DFT results

Ge4Mn4W (space group I4/m)
functional: r²SCAN
magnetic moment: 0.00 μB per atom

Yb3MnCo4Ni (space group Imma)
functional: r²SCAN
magnetic moment: 1.06 μB per atom

Al6As4Se4Zn (space group I-42m)
functional: r2SCAN+rVV10
magnetic moment: 0.00 μB per atom

KPd2 (space group P6_3/mmc)
functional: r²SCAN
magnetic moment: 0.00 μB per atom

In17Li3N18 (space group Pm)
functional: r²SCAN
magnetic moment: 0.00 μB per atom

HfLi2LuN3 (space group R3m)
functional: r²SCAN
magnetic moment: 0.00 μB per atom

LaO8RuSr3Zn (space group Amm2)
functional: r²SCAN
remark: the magnetic order is undecided
magnetic moment: 0.00 μB per atom

Mo6Ni3GaN2 (space group C2)
functional: r²SCAN
magnetic moment: 0.00 μB per atom

BiHf6N2 (space group P-31m)
functional: r²SCAN
remark: the magnetic order is undecided
magnetic moment: 0.03 μB per atom

Al4BiSb3 (space group I-42m)
functional: r2SCAN+rVV10
magnetic moment: 0.00 μB per atom

Cs4TeO5 (space group I4)
functional: r²SCAN
magnetic moment: 0.00 μB per atom

BeMgP4Si2 (space group I-4)
functional: r²SCAN
magnetic moment: 0.00 μB per atom

La3Mn2O12SrTa2 (space group P1)
functional: r²SCAN
magnetic moment: 0.45 μB per atom

BaY2MgAl2Hf2O12 (space group I-42d)
functional: HSEsol
magnetic moment: 0.00 μB per atom

N6Ti2W3 (space group P6_3/mcm)
functional: r²SCAN
magnetic moment: 0.18 μB per atom

AlBeGa4Ir6 (space group P4mm)
functional: LDA
magnetic moment: 0.00 μB per atom

W2NiRu (space group Pmmn)
functional: r²SCAN
magnetic moment: 0.00 μB per atom

Al4Cu3O8 (space group P-1)
functional: r2SCAN+U
magnetic moment: 0.00 μB per atom

CaCo3HfMgNaSi3 (space group P4/nmm)
functional: r2SCAN+rVV10
remark: the magnetic order is undecided
magnetic moment: 0.02 μB per atom

Cu3MnP2 (space group R-3m)
functional: r²SCAN
magnetic moment: 0.00 μB per atom

sodium bismuth disulfide (space group P4_12_12)
functional: r²SCAN
magnetic moment: 0.00 μB per atom

IrNa4O5 (space group I4)
functional: r²SCAN
magnetic moment: 0.00 μB per atom

CuMg2N2 (space group I4/mmm)
functional: r2SCAN+rVV10
magnetic moment: 0.00 μB per atom

C2NaO2Zr3 (space group R-3m)
functional: r²SCAN
magnetic moment: 0.00 μB per atom